First-principles data

With r2SCAN+rVV10, we obtain for the reaction Mo(CO)6 → Mo(CO)5* + CO* at a full inhibitor layer of hexafluoroacetylacetone (enol) (bound by Hhfac → C5HO2F6* + ½ H2; 2.8 per nm²), less one molecule per cell, on bare TiN(100) (1.78 nm² cell) (remark: not checked against measurements; its electronic state is in doubt) a transition-state energy (relative to the separated reactants) of 0.74 eV, an activation barrier (from the adsorbed state) of 1.54 eV, a shift of the transition-state energy by the inhibitor (inhibited less uninhibited surface, each at its best site) of 1.83 eV and a reaction energy (from the separated reactants to the adsorbed products) of -0.02 eV.
Calculations on the reaction Mo(cht)(CO)3 → Mo(cht)(CO)2* + CO* (Mo(cht)(CO)3 = tricarbonyl(cycloheptatriene)molybdenum) at a full inhibitor layer of ethanol (bound by EtOH → C2H5O* + ½ H2; 6.7 per nm²), less one molecule per cell, on bare (110) face of tungsten (1.48 nm² of surface per supercell) with r2SCAN+rVV10 (remark: not checked against measurements; a higher saddle may lie on the way; a spectator ligand has slipped on or left its metal; from a constrained structure, not a true saddle; the reference layer relaxed to a lower form) yield a transition-state energy (relative to the separated reactants) of 1.60 eV, an activation barrier (from the adsorbed state) of 2.14 eV and a shift of the transition-state energy by the inhibitor (inhibited less uninhibited surface, each at its best site) of 7.68 eV.
With rev-vdW-DF2//r2SCAN+rVV10, we obtain for the reaction O-H* + SiH(NMe2)3 → O-SiH(NMe2)2* + HNMe2 (SiH(NMe2)3 = tris(dimethylamino)silane) at a full inhibitor layer of (dimethylamino)trimethylsilane (bound by SiMe3(NMe2) + H* → SiC3H9* + C2H7N; 0.7 per nm²) on methylated amorphous SiO2 (a model of SiOCH), with 2.8 Si-CH3 and 1.4 OH per nm² (1.45 nm² cell) (remark: not checked against measurements; one patch of a glass that a learned potential made; the slab may have a lower form) a transition-state energy (relative to the separated reactants) of 1.29 eV, an activation barrier (from the adsorbed state) of 1.99 eV, a shift of the transition-state energy by the inhibitor (inhibited less uninhibited surface, each at its best site) of 1.63 eV, a reaction energy (from the separated reactants to the adsorbed products) of -0.47 eV and a reaction energy (from the separated reactants to the separated products) of -0.27 eV.
With HSE06-D3(BJ)//r2SCAN+rVV10, we obtain for the reaction O-[C3H9Si]* + MoCl5 → O-MoCl4* + [C3H9Si]Cl at a full inhibitor layer of (dimethylamino)trimethylsilane (bound by SiMe3(NMe2) + H* → SiC3H9* + C2H7N; 3.1 per nm²), less one molecule per cell, on hydroxylated monoclinic HfO2(-111) slab with a terminal OH density of 2.3 nm⁻² and a bridging OH density of 2.3 nm⁻² (1.31 nm² of surface per supercell) (remark: not checked against measurements; other bonds change too; the reference layer relaxed to a lower form) a transition-state energy (relative to the separated reactants) of -0.85 eV, an activation barrier (from the adsorbed state) of 0.80 eV, a reaction energy (from the separated reactants to the adsorbed products) of -2.67 eV and a reaction energy (from the separated reactants to the separated products) of -2.23 eV.
Calculations on the reaction Ru(EtCp)2 → C14H17Ru* + H* (by C-H scission; Ru(EtCp)2 = bis(ethylcyclopentadienyl)ruthenium) at a full inhibitor layer of octylphosphonic acid (bound by OctPO3H2 → PC8H18O3* + ½ H2; 5.4 per nm²), less one molecule per cell, on bare (111) face of copper (1.48 nm² of surface per supercell) with rev-vdW-DF2//r2SCAN+rVV10 (remark: not checked against measurements; from a constrained structure, not a true saddle; the inhibitors move aside, over an unknown barrier; the reference layer relaxed to a lower form) yield a transition-state energy (relative to the separated reactants) of 3.49 eV, an activation barrier (from the adsorbed state) of 3.92 eV and a shift of the transition-state energy by the inhibitor (inhibited less uninhibited surface, each at its best site) of 3.15 eV.
Calculations on the reaction [C4H9S]* + Si(OH)(OtBu)3 → OH* + [C4H9S]Si(OtBu)3 (Si(OH)(OtBu)3 = tris(tert-butoxy)(hydroxy)silane) at a full inhibitor layer of butanethiol (bound by BuSH → C4H9S* + ½ H2; 5.7 per nm²), less one molecule per cell, on bare (0001) face of ruthenium (1.57 nm² of surface per supercell) with optB88-vdW//r2SCAN+rVV10 (remark: not checked against measurements; a surface atom is drawn up, over an unknown barrier; an inhibitor lifts off the surface, over an unknown barrier; from a constrained structure, not a true saddle) yield a transition-state energy (relative to the separated reactants) of 5.96 eV and an activation barrier (from the adsorbed state) of 7.00 eV.